Computed values

HISS gives Cs2ZnSn (Cmcm, #63) a compression modulus of 12 GPa.
HISS predicts that CaFe2Al3 (P4/mmm, #123) has a compression modulus of 72 GPa.
PET-MAD-S 1.6+D3(BJ) (machine-learned potential) gives Cs2SN2 (R-3m) a compression modulus of 16 GPa.
MACE-MPA-0 (machine-learned potential) gives Sr2Zn3Al (P-6m2, #187) a compression modulus of 34 GPa.
SevenNet-l3i5 (machine-learned potential) gives MgLaPd2Ge2 (P-3m1, #164) a compression modulus of 89 GPa.
PET-OMat-S (machine-learned potential) predicts that Ti3PbB (Pm-3m, #221) has a compression modulus of 126 GPa.
SevenNet-l3i5+D3(BJ) (machine-learned potential) predicts that MgCd2ZnTe4 (R3m, #160) has a compression modulus of 40 GPa.
DFT (r2SCAN) predicts that MgPt3O6 (Cmmm, #65) has a compression modulus of 211 GPa.